Calculated properties

BrCl5Cs2Sn (space group I4mm) by PET-OMat-S (machine-learned potential) => atomic volume 36 Å³ per atom
(001)-oriented CsGaS2-mC16 surface (space group C2/c), 8.3 Å film by DFT (PBE) => average nearest-neighbor distance ⟨dNN⟩ 2.580 Å, z_max − z_min of the slab's atomic positions 7.340 Å, closest atom–atom distance 2.141 Å
GeO6PbSiSr (space group Pmmm) by DFT (PBE) => me* 0.21 m₀
SSe3Sn2 (space group Pm) by rev-vdW-DF2 => atomic volume 26 Å³ per atom
CuZn2As2O8 (space group P-1), (001) surface, 12.6 Å film by DFT (r2SCAN) => average nearest-neighbor distance ⟨dNN⟩ 1.745 Å, z_max − z_min of the slab's atomic positions 11.04 Å, closest atom–atom distance 1.665 Å
AlAs4Ga3 (space group Pm-3m), Hg(Al) center, 1 in 4 by DFT-LDA => near-Fermi-level density of states (DOS, window half-width ≈ 0.4 eV) 0.502 states/eV per atom
Mg3SSe2 (space group P-3m1), Al(Mg) center (next to 6 Se), 16.7% Al by r²SCAN+D4 (remark: doubtful) => calculated largest gap near EF 1.065 eV
(100)-oriented N6NbTi5 surface (space group C2/m), 9.0 Å film by PET-OMAD-S (machine-learned potential) => surface formation energy 2.8 J/m^2